anatase TiO2 (space group I41/amd), N on O's site next to N on O's site, charge +1, spin 1/2, about Cs symmetry, nucleus: Ti with 5 O at 1.93 to 2.01 Å and 1 N at 2.05 Å, 2.05 Å from the atom with the most spin; DFT-HSE06 (remark: not checked against measurements; this charge is never the stable one); ⁴⁷Ti quadrupolar coupling constant 15.2 MHz; quadrupole asymmetry parameter 0.80